Computed values

With PET-MAD-S 1.6 (machine-learned potential), we obtain for CuBi (Pmma) (remark: doubtful: it includes the strain energy of another functional's geometry) a formation energy of 0.1 eV per atom. Calculations on bixbyite indium oxide (Ia3̄) with vdW-DF2 (remark: doubtful: it includes the strain energy of another functional's geometry) yield a formation energy of -1.6 eV per atom. When it is measured, the formation enthalpy is -926 kJ/mol (bixbyite). Calculations on KBaSb (P6₃/mmc) with MS2 (remark: doubtful: it includes the strain energy of another functional's geometry) yield a formation energy of -0.9 eV per atom. With HSE06 hybrid DFT, we obtain for Hf₃Te (I4̄) a formation energy of -0.4 eV per atom. With r2SCAN meta-GGA, we obtain for a free-standing 2D crystal of Hf₂Zr₂TiSe₁₀ (Cm) (1-layer) (remark: doubtful: it includes the strain energy of another functional's geometry) a formation energy of -1.5 eV per atom. With rev-vdW-DF2, we obtain for Ta₂Mo₄B₃C (Amm2) (remark: doubtful: it includes the strain energy of another functional's geometry) a formation energy of -0.3 eV per atom. With DFT-LDA, we obtain for IrNi₃ (P4/mmm) (remark: doubtful: it includes the strain energy of another functional's geometry) a formation energy of 0.1 eV per atom. Calculations on MgCd2S3 (Cmc21) with r2SCAN+D3(BJ) yield a formation energy of -1.1 eV per atom. Calculations on Mn₂FeCo₅Ni₁₂ (Pm) with HSE06 hybrid DFT (remark: doubtful: it includes the strain energy of another functional's geometry) yield a formation energy of -0.2 eV per atom. Calculations on InAlN₂ (Pna2₁) with PET-OMat-S (machine-learned potential) yield a formation energy of -0.7 eV per atom. Calculations on Pd₆ZnIn₅ (C2/m) with r2SCAN meta-GGA yield a formation energy of -0.6 eV per atom. With DFT-LDA, we obtain for In₂PSb (Cm) (remark: doubtful: it includes the strain energy of another functional's geometry) a formation energy of -0.1 eV per atom.